Pt6SnPb5 (R32), -0.75% biaxial strain in the (0001) plane by DFT (PBEsol) (remark: without LO-TO splitting) → ω_max(Γ) 172 cm^-1